Computed values

[PBEsol] Ge7S2SeTe4 in R3m: volume per atom = 23 Å³ per atom